Computed values

Formula; Symmetry; Method; Result
MgCdSe2; Pmn21; r2SCAN+rVV10; "crystallographic density D_x 4.50 g/cc; formation energy with respect to competing phases 14 meV/atom; cohesive energy E_c 3.22 eV per atom"
SrMoF6; C2/m; r2SCAN+U; "crystallographic density D_x 3.04 g/cc; formation energy with respect to competing phases 13 meV/atom"
BeGeN2; Pna21; r2SCAN+rVV10; "crystallographic density D_x 4.95 g/cc; formation energy with respect to competing phases -177 meV/atom; cohesive energy E_c 5.19 eV per atom"
Sr2CaAsN; Imma; r2SCAN+rVV10; "crystallographic density D_x 4.16 g/cc; formation energy with respect to competing phases 16 meV/atom; cohesive energy E_c 3.98 eV per atom"